Calculated properties

Calculations on Te_Sb (site 3 of 4) in In5GaSb6 (space group Pmm2) (substituted fraction x = 1/12) with optB88-vdW yield a calculated HOMO-LUMO gap of 0.000 eV.

With DFT-PBEsol, we obtain for a (100)-oriented film of Sc6CN2 (around 14 Å in thickness, indices relative to the ordered structure's axes, outermost Sc exchanged for Ga) a calculated energy gap of 0.00 eV.

Calculations on the (110) surface of Mg2CuAl (space group P4mm) (4.2 Å film) with hybrid DFT (HSE06) yield a density of states within about 0.2 eV of the Fermi energy of 0.216 states/eV per atom.

Calculations on Cr_Si in Mg2SiO4 (space group Cmc21) (substituted fraction x = 1/6) with hybrid DFT (HSE06) yield a substitution energy of 2.54 eV.

Calculations on a neutral Cu interstitial in ZrBr2I2 (space group P-1) (30-atom cell, from the pure elements) with HSE06+D3(BJ) (remark: doubtful: it includes the strain energy of another functional's geometry) yield a formation energy E_f of 1.28 eV.

With DFT (r2SCAN), we obtain for the (111) facet of Ca6Mg2N (space group Fm-3m) (5.9 Å thick film) a density of states within about 0.2 eV of the Fermi energy of 1.002 states/eV per atom.

With DFT (r2SCAN), we obtain for CoPd2Ge5Sb3 (space group P1) a formation enthalpy of 0.03 eV atom⁻¹.

Calculations on the (001) facet of ScCrO3 (space group Pnma) (10.0 Å thick film) with hybrid DFT (HSE06) (remark: not the ground state) yield an electron affinity (EA) of 2.57 eV.